First-principles data

compound  space group  case  functional  result
Bi2Ge3Te6  R3m  at a pressure of 4 GPa  r²SCAN  mean density of states in a window of roughly ±0.4 eV centred on E_F 0.256 states/eV per atom
BiGe2SbTe6  Cm  -  PBEsol  E_f -0.09 eV per atom